Simulation summary

When Al-doped wurtzite Ga0.75Sc0.25N with Al on 33.3% of cation sites (fully relaxed, single Ga20Al16Sc12N48 SQS) is calculated with r²SCAN+rVV10 (remark: not checked against measurements), the open-circuit longitudinal sound velocity along the c axis is 8.08 km/s.
When the P21/c monoclinic phase of Hf0.5Zr0.5O2 with Ba dopants at 3.12% of cation sites and charge-neutralizing O vacancies at 1.56% of sites (+1% biaxial strain relative to the polar phase's (001) plane, lowest-energy orientation for this phase, one Zr16Hf15BaO63 SQS cell) is calculated with r²SCAN+rVV10, the Z*(Ba), mean is 2.87 e, the Z*(Hf), mean is 5.17 e, the Z*(Zr), mean is 5.23 e and the Z*(O), mean is -2.60 e.
We ran HSE06 hybrid DFT on BaMg2Sn2 (space group #129) (r2SCAN-relaxed structure) and found that its resistivity–mean free path product for transport along a, constant-λ approximation is 34.4 ×10⁻¹⁶ Ω m², its ρ₀λ product along c (constant mean free path approximation) is 681 ×10⁻¹⁶ Ω m² and its resistivity scaling figure of merit ρλ (constant-λ approximation, from orientation-averaged σ) is 50.3 ×10⁻¹⁶ Ω m².
When the electron-impact fragmentation of WOBr gas into the cation WO⁺ and the atomic anion Br⁻ is calculated with r²SCAN-D4//ωB97X-D3(BJ) (remark: not checked against measurements), the reaction threshold energy from thermochemistry at 0 K is 8.61 eV.
We ran RPBE on r²SCAN+rVV10 geometries on one Al atom on free-standing monolayer h-BN with a six-atom hole (one ring) whose 6 rim atoms each carry one H (remark: the same calculation in r2SCAN+rVV10 missed its lab check) and found that its binding strength at the deepest site, measured from the isolated atom (positive if bound) is 0.28 eV, its transition-state energy for penetration relative to the free atom is 0.63 eV, its energy of the most strongly bound site measured from the adatom state on the pristine sheet is -0.32 eV and its saddle-point energy for permeation through the sheet, relative to an adatom on the pristine sheet is 0.59 eV.
We ran r²SCAN+rVV10 on an unsupported ultrathin film of alpha-phase Al2O3 (corundum, R-3c) consisting of 8 cation layers parallel to (01-12) (HF adsorbed on both surfaces at 1 per 24 Å² each, indexed to lattice parameters 4.8, 4.8 and 13.0 Å) (remark: not checked against measurements) and found that its effective co-ordination number of cation layer 1, counting inwards from each face and averaging the two is 5.0, its effective co-ordination number of cation layer 2, counting inwards from each face and averaging the two is 5.7, its effective co-ordination number of cation layer 3, counting inwards from each face and averaging the two is 5.8 and its effective co-ordination number of cation layer 4, counting inwards from each face and averaging the two is 5.8.
We ran HSE06 hybrid DFT on interstitial chlorine (Cl_i) in cubic diamond (C) and found that its nearest-neighbour distance dNN of Cl (neighbour: C), charge +1 is 1.51 Å, its nearest-neighbour distance dNN of Cl (neighbour: C), charge 0 is 1.49 Å and its nearest-neighbour distance dNN of Cl (neighbour: C), charge -1 is 1.46 Å.
We ran r²SCAN+rVV10 on rev-vdW-DF2 geometries on an ordered monolayer of the alkene C4H8 (Si-H* + R-CH=CH2 → Si-CH2CH2R*, R = ethyl) on Si(111):H (1 H per topmost Si) (remark: not checked against measurements; a small difference, which magnifies errors) and found that its incremental reaction energy per added molecule (3.13 → 3.91 nm⁻², negative if exothermic) is -1.8 eV and its incremental reaction energy per added molecule (3.91 → 5.21 nm⁻², negative if exothermic) is -0.7 eV.